At the r²SCAN level, LaMg9Rh3 (space group C2/m, monoclinic) shows a ⟨q_Bader⟩(La) of 1.17 e, a ⟨q_Bader⟩(Mg) of 1.21 e and a ⟨q_Bader⟩(Rh) of -4.02 e.

At the r²SCAN level, Sc6MoO12 (space group R-3, rhombohedral) shows a ⟨q_Bader⟩(Sc) of 2.11 e, a ⟨q_Bader⟩(Mo) of 2.92 e and a ⟨q_Bader⟩(O) of -1.30 e.

According to r²SCAN, SrPdAuSi2 (space group I-4m2, tetragonal) has a ⟨q_Bader⟩(Sr) of 1.40 e, a ⟨q_Bader⟩(Pd) of -0.64 e, a ⟨q_Bader⟩(Au) of -0.96 e and a ⟨q_Bader⟩(Si) of 0.10 e.

According to r²SCAN, NiZn2Si2 (space group C2/m, monoclinic) has a ⟨q_Bader⟩(Ni) of -0.74 e, a ⟨q_Bader⟩(Zn) of 0.37 e and a ⟨q_Bader⟩(Si) of 0.00 e.

According to r²SCAN, TiMnFeGe (space group F-43m) has a ⟨q_Bader⟩(Ti) of 1.08 e, a ⟨q_Bader⟩(Mn) of 0.09 e, a ⟨q_Bader⟩(Fe) of -0.27 e and a ⟨q_Bader⟩(Ge) of -0.90 e.

According to r²SCAN, VO2F (vanadium dioxyfluoride) (space group P1, triclinic) has a ⟨q_Bader⟩(V) of 2.39 e, a ⟨q_Bader⟩(O) of -0.85 e and a ⟨q_Bader⟩(F) of -0.68 e.

At the r²SCAN level, CrNi2Pt8 (space group C2/m) shows a ⟨q_Bader⟩(Cr) of 1.19 e, a ⟨q_Bader⟩(Ni) of 0.51 e and a ⟨q_Bader⟩(Pt) of -0.28 e.

According to r²SCAN, Y2O2(O2) (space group C2/m) has a ⟨q_Bader⟩(Y) of 2.24 e and a ⟨q_Bader⟩(O) of -1.12 e.